According to r2SCAN, NiGa2Al6 (P-62m) has an ε_1 at 633 nm of -18 and an imaginary part of the dielectric constant at a wavelength of 633 nm of 45.